Computed values

- TiCoCu2 (space group P4mm, tetragonal): PET-OMat-S (machine-learned potential) softest optical mode frequency at q = 0 (negative if unstable) 151.9 cm⁻¹